a Ge dangling bond (backed by two Ge and one O) near the interface of Al2O3 on Ge(001), 0.3 Å into the Ge from interface 2, the lower (001) face of Ge against Al2O3, total charge 0, reaction: Ge-H + HF → Ge-F + H2 by r2SCAN + transition-state theory with a kT/h prefactor (remark: one path at one site in one model; the reactants have a lower arrangement; not checked against measurements) => log10(k_f/s⁻¹) with zero-point energy correction at 125 °C -2.0, log10(k_f/s⁻¹) with zero-point energy correction at 400 °C 4.3
germanium dangling bond back-bonded to three germanium atoms near the interface of GeO₂ with Ge(001), 0.9 Å into the Ge from interface 1, total charge 0, reaction: Ge-H → bare Ge + H on a nearby anion by HSE06 + transition-state theory with a kT/h prefactor (remark: one path at one site in one model; not checked against measurements) => log10(k_f/s⁻¹) with zero-point energy correction at 125 °C 5.7, log10(k_f/s⁻¹) with zero-point energy correction at 400 °C 8.9
regular Si-O bond near the HfO₂/Si(001) interface, 0.4 Å into the Si from interface 1, the upper (001) face of Si against HfO2, total charge 0, reaction: among the atoms of Si-O + HF, a step that breaks Si-O, Hf-O, O-Hf, O-H, Hf-F, Hf-O, O-Hf, Hf-O and Hf-F and forms Si-F, O-H, O-Hf, O-Hf, Hf-O, Hf-O and O-Hf by HISS + transition-state theory with a kT/h prefactor (remark: one path at one site in one model; a more direct path may be much lower; may include a change elsewhere in the stack; not checked against measurements) => log10(k_f/s⁻¹) with zero-point energy correction at 125 °C -22.6, log10(k_f/s⁻¹) with zero-point energy correction at 400 °C -7.8, log10 k_−1 (k_−1 in s⁻¹, reverse step, ZPE-corrected) at 125 °C 9.3, log10 k_−1 (k_−1 in s⁻¹, reverse step, ZPE-corrected) at 400 °C 11.0
a Si dangling bond (backed by two Si and one O) near the interface of SiO2 on Si(001), 1.2 Å into the Si from interface 1, total charge 0, reaction: Si-F + H2O → Si-OH + HF by RPBE + transition-state theory with a kT/h prefactor (remark: one path at one site in one model; not checked against measurements) => log10(k_f/s⁻¹) with zero-point energy correction at 125 °C -8.6, log10(k_f/s⁻¹) with zero-point energy correction at 400 °C 0.4, log10 k_−1 (k_−1 in s⁻¹, reverse step, ZPE-corrected) at 125 °C 0.6, log10 k_−1 (k_−1 in s⁻¹, reverse step, ZPE-corrected) at 400 °C 5.8
Ge•(Si₂Ge) dangling bond near the relaxed Si₀.₅Ge₀.₅(001)/SiO₂ boundary, 0.9 Å into the Si0.5Ge0.5 from interface 1, total charge 0, reaction: Ge-H + H′2 → Ge-H′ + HH′ by RPBE + transition-state theory with a kT/h prefactor (remark: one path at one site in one model; HSE06 and r2SCAN have different tops; the same calculation in HSE06 missed its lab check) => log10(k_f/s⁻¹) with zero-point energy correction at 125 °C -28.4, log10(k_f/s⁻¹) with zero-point energy correction at 400 °C -11.3, log10 k_−1 (k_−1 in s⁻¹, reverse step, ZPE-corrected) at 125 °C -28.4, log10 k_−1 (k_−1 in s⁻¹, reverse step, ZPE-corrected) at 400 °C -11.3
normal As-As bond close to the interface between Al₂O₃ and the As-terminated GaAs(001) surface, 1.0 Å into the GaAs from interface 1, the upper As-terminated (001) face of GaAs against Al2O3, total charge 0, reaction: As-As + NH3 → As-NH2 + H-As by HSE06 + transition-state theory with a kT/h prefactor (remark: one path at one site in one model; not checked against measurements) => log10(k_f/s⁻¹) with zero-point energy correction at 125 °C -12.7, log10(k_f/s⁻¹) with zero-point energy correction at 400 °C -2.0
a C dangling bond (backed by three C, a C on a Si site of the top layer) near the interface of SiO2 on the polar faces of 4H-SiC (model 4), 0.9 Å into the 4H-SiC from interface 1, the Si face, (0001), of 4H-SiC against SiO2, total charge 0, reaction: C-H + NH3 → C-NH2 + H2 by HISS + transition-state theory with a kT/h prefactor (remark: one path at one site in one model; the bonds that change differ from those named; not checked against measurements) => log10(k_f/s⁻¹) with zero-point energy correction at 125 °C -34.0, log10(k_f/s⁻¹) with zero-point energy correction at 400 °C -14.6, log10 k_−1 (k_−1 in s⁻¹, reverse step, ZPE-corrected) at 125 °C -26.6, log10 k_−1 (k_−1 in s⁻¹, reverse step, ZPE-corrected) at 400 °C -10.2
an O vacancy near the interface of amorphous Hf0.5Zr0.5O2 on amorphous SiO2, 0.3 Å into the amorphous Hf0.5Zr0.5O2 from interface 1, total charge +2, reaction: H in the O vacancy + H on a nearby anion → the vacancy + H2 by HSE06 + transition-state theory with a kT/h prefactor (remark: one path at one site in one model; may include a change elsewhere in the stack; not checked against measurements) => log10(k_f/s⁻¹) with zero-point energy correction at 125 °C -11.4, log10(k_f/s⁻¹) with zero-point energy correction at 400 °C -1.2, log10 k_−1 (k_−1 in s⁻¹, reverse step, ZPE-corrected) at 125 °C -8.6, log10 k_−1 (k_−1 in s⁻¹, reverse step, ZPE-corrected) at 400 °C 0.4
a regular Si-O bond near the interface of orthorhombic HfO2(100) on amorphous SiO2, 0.6 Å into the amorphous SiO2 from interface 1, total charge 0, reaction: Si-O + H2 → Si-H + H-O by RPBE + transition-state theory with a kT/h prefactor (remark: one path at one site in one model; may include a change elsewhere in the stack; not checked against measurements) => log10(k_f/s⁻¹) with zero-point energy correction at 125 °C -24.2, log10(k_f/s⁻¹) with zero-point energy correction at 400 °C -8.8, log10 k_−1 (k_−1 in s⁻¹, reverse step, ZPE-corrected) at 125 °C 6.7, log10 k_−1 (k_−1 in s⁻¹, reverse step, ZPE-corrected) at 400 °C 9.5